{"compound": "fcc copper", "system": "Ta–vacancy pair moving on the Cu sublattice, path: the lowest for long-range travel", "method": "DFT-r2SCAN", "remark": "a rival form or path lies close; the same calculation in PBEsol missed its lab check", "ΔP_min, lowest principal value of the transition-state elastic dipole tensor less the orientational average of the ground-state one (P > 0 for expansion) [eV]": -6.3, "middle principal value of the elastic dipole difference between the transition state and the orientational average of the ground state, positive for expansion [eV]": 0.3, "maximum eigenvalue of the elastic dipole difference P_saddle − ⟨Pgs⟩, with ⟨ ⟩ the average over orientations (positive = expansive) [eV]": 4.6}
{"compound": "bimolecular gas-phase abstraction step SiCl₃ + MoO₂Cl₂ → SiCl₄ + MoO₂Cl", "method": "ωB97X-D3(BJ)", "ΔSr(T = 298 K, P = 1 bar) [J/(mol K)]": -4.9, "ZPE contribution to the enthalpy of reaction [kJ/mol]": -0.1}
{"compound": "F_i in a-Ga₂O₃", "system": "fluoride site in the -1 state, F bound to 2 Ga (1.96, 2.24 Å), EF at the CB edge, ref. ½F₂", "method": "DFT-r2SCAN", "remark": "a learned potential made the glass; not checked against measurements; one site in one model", "energy of formation for charge state -1 [eV]": -4.10}
{"compound": "wurtzite aluminum nitride", "system": "H–H defect pair (Hᵢ–Hᵢ), charge -1, spin 1/2, about C3v symmetry, nucleus: Al with 4 N at 1.88 to 1.89 Å, 3.83 Å from the atom with the most spin, mean of 3 alike", "method": "PBEsol on HSE06 geometries", "remark": "this charge is never the stable one", "²⁷Al quadrupolar coupling constant [MHz]": 0.58, "∫(ρ↑ − ρ↓) dV over the atom's Voronoi cell [electrons]": 0.004}
{"compound": "V_O with 2 added H near the a-Al₂O₃/a-InGaZnO₄ interface", "system": "z = 2.0 Å into amorphous Al₂O₃, with z = 0 at interface 2", "method": "DFT-r2SCAN", "remark": "one site in one model; a lower structure may be missing; the passivant doesn't stay bonded at the defect; includes a wider rearrangement of the stack; an unsure charge correction; its depth differs with its charge; not checked against measurements", "−ΔE for the capture of 2 free H atoms, EF at the VBM of a-InGaZnO₄ [eV]": 8.28, "total energy gain from adding 2 free H atoms, with the Fermi level in the middle of the gap of amorphous InGaZnO₄ [eV]": 6.77, "total binding energy with respect to 2 isolated H atoms (positive = stable), Fermi level at the a-InGaZnO₄ conduction band edge [eV]": 5.26}
{"compound": "polar o-Hf₀.₅Zr₀.₅O₂ co-doped on the cation sublattice with Ga (12.5%) and Ta (12.5%)", "system": "zero stress, single Hf₁₂Zr₁₂Ga₄Ta₄O₆₄ SQS, single domain, axis 1 ∥ long axis, axis 3 ∥ P (fluorite reference)", "method": "r2SCAN+rVV10", "clamped-ion elastic constant C33 [GPa]": 454}
{"compound": "Hf₀.₅Zr₀.₅O₂:Sc (Pca2₁, 6.25% cation-site substitution, 1.56% of O sites vacant for charge balance)", "system": "(111) epitaxial film, biaxial strain of -2%, alloy modelled by one Hf₁₅Zr₁₅Sc₂O₆₃ SQS, spatially uniform switching via a tetragonal structure", "method": "r2SCAN+rVV10", "transition-state volume per cation [Å3]": 33.14, "computed electronic band gap (at the transition state) [eV]": 4.35}
{"compound": "NiSi(111) with a mixed Ni/Si surface termination, covered by an acac adlayer", "system": "1.54 nm² cell, acac: acetylacetonate", "method": "r2SCAN+rVV10//rev-vdW-DF2", "remark": "not checked against measurements; a forced packing, past saturation", "average formation energy ΔE_form per adsorbed species at 3.2 adsorbates/nm², with gaseous CH₄, H₂O and H₂ as references [eV]": 4.31}
{"compound": "cubic metallic rhodium", "space_group": "Fm3̄m", "system": "atomic O_ads on the (111) face, non-reconstructed (332) vicinal, 12.3 Å terraces separated by close-packed type-B steps with triangular microfacets, O occupying fcc step sites 8.0 Å apart along the step, each binding 2 Rh on the step edge and 1 in the terrace", "method": "DFT-PBEsol", "remark": "not checked against measurements", "relative energy ΔE with respect to the most favorable terrace site [eV]": -0.18}
{"compound": "*CH₂CHCHCH₂ + *O → *CH₂CHCCH₂ + *OH on Mo(110)", "method": "optB88-vdW//rev-vdW-DF2", "remark": "the same calculation in rev-vdW-DF2 missed its lab check", "activation barrier with respect to the separately adsorbed reactants [eV]": 1.43}
{"compound": "Cl_i in a-In₂O₃", "system": "charge -1, as a chloride ion, with Cl bonded to In at 2.46 Å, In at 2.83 Å", "method": "DFT-r2SCAN", "remark": "a learned potential made the glass", "highest harmonic frequency from a partial Hessian of the defect atoms only [cm^-1]": 275, "q_Bader of that Cl [e]": -0.66}
{"compound": "hexagonal close-packed ruthenium metal", "system": "W–vacancy defect pair (W_{Ru}–V_{Ru}), lowest-energy state along the hop path", "method": "DFT-r2SCAN", "remark": "a rival form or path lies close; the same calculation in PBEsol missed its lab check", "lowest eigenvalue of the elastic dipole tensor (positive for lattice expansion) [eV]": -5.6, "middle principal value of the elastic dipole tensor Pij (positive = expands the crystal) [eV]": -4.0, "largest eigenvalue of the defect force-dipole tensor (positive when the defect expands the lattice) [eV]": -2.5}